DFT results

formula  space group  theory  result
Bi2NiRhO6  P2_1/c  r2SCAN+U  mean net atomic charge of Bi from Bader analysis 2.00 e; mean net atomic charge of Ni from Bader analysis 1.34 e; mean net atomic charge of Rh from Bader analysis 1.49 e; mean net atomic charge of O from Bader analysis -1.14 e
Fe4Co8GaGe3  R-3m  DFT (r2SCAN)  number of 3d electrons per iron atom in filled states 6.6; normalized first moment of the occupied Fe 3d projected density of states about EF -3.66 eV; number of 3d electrons per cobalt atom in filled states 7.9; normalized first moment of the occupied Co 3d projected density of states about EF -2.55 eV; number of 4s electrons per gallium atom in filled states 1.3; normalized first moment of the occupied Ga 4s projected density of states about EF -8.06 eV